Simulation summary

zinc blende GaAs [F$\bar{4}$3m, cubic], silicon replacing gallium next to a vacant arsenic site, charge +1, spin 1/2, about Cs symmetry, nucleus: Ga with 4 As at 2.44 to 2.49 Å, 4.04 Å from the atom with the most spin, mean of 2 alike / r²SCAN on HSE06 geometries (remark: this charge is never the stable one; the isotropic part lacks core polarization; in a test radical the isotropic part was over 25% off the all-electron value) / ⁶⁹Ga isotropic hyperfine coupling: 75.7 MHz / anisotropic part (A∥ − a$_{iso}$)/2 of the ⁶⁹Ga hyperfine interaction: 8.67 MHz
wurtzite GaN [P6$_3$mc, hexagonal], sulfur replacing nitrogen next to a vacant gallium site, charge +1, spin 3/2, about C3v symmetry, nucleus: Ga with 4 N at 1.93 to 1.94 Å, 1.93 Å from the atom with the most spin, mean of 6 alike / r²SCAN on HSE06 geometries (remark: the ground state is unsure; the isotropic part lacks core polarization; in a test radical the isotropic part was over 25% off the all-electron value) / ⁶⁹Ga isotropic hyperfine coupling: -36.3 MHz / anisotropic part (A∥ − a$_{iso}$)/2 of the ⁶⁹Ga hyperfine interaction: 0.43 MHz